DFT results

compound  case  functional  remark  +2/+1 CTL referenced to the VBM of amorphous ZrO2 [eV]  (+2/+1) charge transition level below the CBM of amorphous ZrO2 [eV]  +2/+1 CTL referenced to the VBM of amorphous Al2O3 [eV]  (+2/+1) charge transition level below the CBM of amorphous Al2O3 [eV]
oxygen vacancy near the a-ZrO2/a-Al2O3 interface  z = 3.2 Å into a-ZrO2 (z = 0 at interface 1), bonding neighbors: 3 Zr  HSE06  one site in one model; a metastable level; the glass itself may hold the carrier; a lower structure may be missing; this method missed its lab check  4.45  0.62  4.48  0.96